DFT results

Q: What does DFT-r2SCAN give for Hg4SeSTe2 [P4/mmm, no. 123] (with the lattice vectors of Pb4SeSTe2)?
A: The density of states within about 0.2 eV of the Fermi energy is 0.680 states/eV per atom.

Q: What does DFT-PBEsol give for Co3NiSi8 [C2/m] (-1.5% biaxial strain in the (100) plane)?
A: The density of states within about 0.4 eV of the Fermi energy is 0.259 states/eV per atom, the strain energy is 6.515 meV/atom and the mean in-plane stress (negative in compression) is -5.297 GPa.

Q: What does DFT-PBEsol give for EuSrTi2O6 [I-42m, no. 121] (-1% (100) biaxial strain) (remark: doubtful)?
A: The density of states within about 0.2 eV of the Fermi energy is 0.572 states/eV per atom and the electron spin polarization in an energy window around E_F is 68.33 %.

Q: What does PET-MAD-S 1.6 (machine-learned potential) give for Au2CuSn [P21/m]?
A: The lowest zone-centre optic mode frequency (negative when imaginary) is 41.86 cm⁻¹.

Task: estimate the SevenNet-l3i5 (machine-learned potential) result for HfSn3O8 [C2/m, no. 12] (+2.4% (001) biaxial strain).
Answer: mean atomic volume 13 Å³ per atom

Q: What does DFT-PBE give for AlMoGeN [P-6m2, no. 187] (at p = 1.5 GPa)?
A: The density of states within about 0.2 eV of the Fermi energy is 0.503 states/eV per atom.

Task: estimate the DFT (LDA) result for TaAlN2 [P-6, no. 174] (remark: doubtful: it includes the strain energy of another functional's geometry).
Answer: ΔH_f -1.1 eV atom⁻¹

Q: What does SevenNet-l3i5 (machine-learned potential) give for Tl2TeO3 [C2/m] (remark: without LO-TO splitting)?
A: The highest optical phonon frequency at Γ is 698 cm⁻¹.